Simulation summary

The (021) surface of ScNiAl2 (Cmcm) (no spin) was studied in r²SCAN, where its work function Φ equals 3.90 eV. Within r²SCAN, a (111) slab of orthorhombic MgSi₂O₅ (No. 67) is found to have an E_surf of 0.79 J m-2.